First-principles data

WMoSe4 (P-3m1), at 600 K / r2SCAN+rVV10 / median phonon group velocity (heat-carrying modes, minimum-κ direction) 1.5 km s⁻¹ / median heat-carrier lifetime in the least thermally conductive direction 84 ps
Zn3WN4 (I-42m) / r2SCAN / electron Fröhlich parameter αe 1.01 / electron polaron binding energy 70 meV / electron polaron effective mass 0.89 m₀ / mean energy of the longitudinal polar phonons 69 meV
WMoTe₂S₂ (P6̄m2, hexagonal), T = 300 K / r2SCAN+rVV10 / 50% thermal conductivity accumulation frequency 83 cm⁻¹ / 90% thermal conductivity accumulation frequency 126 cm⁻¹
P₂O₅ (phosphorus pentoxide) (Fdd2, orthorhombic) / r2SCAN / vibrational free energy F_vib at T = 50 K 106 meV atom⁻¹ / vibrational free energy F_vib at T = 100 K 104 meV atom⁻¹ / vibrational free energy F_vib at T = 200 K 97 meV atom⁻¹ / vibrational free energy F_vib at T = 298 K 84 meV atom⁻¹ / vibrational free energy F_vib at T = 600 K 17 meV atom⁻¹ / vibrational free energy F_vib at T = 1000 K -122 meV atom⁻¹
TlBa₃US₆ (R3̄c, rhombohedral) / r2SCAN+rVV10 / square root of the c-axis mean-square displacement (MSD) of S at 298 K 0.110 Å / root mean square atomic displacement (S, ⊥ c, 298 K) 0.112 Å
CoCr(BO₃)₂ (R3̄, rhombohedral), T = 600 K / r2SCAN+U / lattice thermal conductivity (κl) along [100] 21 W m⁻¹ K⁻¹ / b-direction phonon thermal conductivity kph 21 W m⁻¹ K⁻¹ / c-axis phonon thermal conductivity kph 18 W m⁻¹ K⁻¹
YCuS₂ (Pnma, orthorhombic) / r2SCAN / Raman shift of the strongest line 316 cm⁻¹ / percent of the area under the Raman spectrum due to the strongest band 20 / absolute Raman efficiency of the dominant peak 1000 ×10⁻⁹ per cm per sr / sum of the scattering efficiencies of all Raman lines 4900 ×10⁻⁹ per cm per sr / average high-frequency dielectric constant ε∞ 7.10
BaSnTeO₆ (P3̄1c, trigonal), T = 600 K / r2SCAN / frequency ω at which the normalized cumulative κL of 100 nm grains reaches 50% 69 cm⁻¹ / frequency ω at which the normalized cumulative κL of 100 nm grains reaches 90% 250 cm⁻¹
BaCuTeO₆ (P312, trigonal) / r2SCAN (remark: without LO-TO splitting) / ω_max(Γ) 695 cm⁻¹
LaY7O12 (C2/c), Y 3d5/2 core level / HSE06 / binding energy with respect to the top of the valence band 152.93 eV
Cs3B6H12S4Br (P63mc) / r2SCAN / ε_inf 2.94 / vibrational part of the static dielectric constant 2.57 / refractive index n 1.71 / birefringence Δn 0.004 / normal-incidence reflectance below the band gap 0.069 / clamped-ion polarisability 38.9 Å³ per formula unit
ZnSiP (C2/m), electrons / HSE06 + SOC / thermopower S with 1e+18 carriers/cm³ at 600 K -280 uV/K / thermopower S with 1e+19 carriers/cm³ at 600 K -267 uV/K / thermopower S with 1e+20 carriers/cm³ at 600 K -123 uV/K / thermopower S with 1e+21 carriers/cm³ at 600 K -80 uV/K
Zn₂BeO₃ (Imm2, orthorhombic) / r2SCAN / Raman shift of the strongest line 608 cm⁻¹ / percent of the area under the Raman spectrum due to the strongest band 46 / absolute Raman efficiency of the dominant peak 46 ×10⁻⁹ per cm per sr / sum of the scattering efficiencies of all Raman lines 100 ×10⁻⁹ per cm per sr / average high-frequency dielectric constant ε∞ 3.77
RbSb(SO4)F2 (Pna21) / r2SCAN (remark: signs depend on the cell's orientation) / e15 component of the piezoelectric stress tensor 0.12 C/m2 / e24 component of the piezoelectric stress tensor -0.25 C/m2 / e31 component of the piezoelectric stress tensor 0.14 C/m2 / e32 component of the piezoelectric stress tensor 0.00 C/m2 / e33 component of the piezoelectric stress tensor 0.13 C/m2
Sc₆InS₄ (Cmcm, orthorhombic) / r2SCAN / resistivity ρ at 300 K 96.0 μΩ·cm
SrAl₂Ge₂O₈ (P3̄, trigonal), mobile electrons / HSE06 + SOC / thermopower S with 1e+18 carriers/cm³ at room temperature -389 uV/K / thermopower S with 1e+19 carriers/cm³ at room temperature -199 uV/K / thermopower S with 1e+20 carriers/cm³ at room temperature -61 uV/K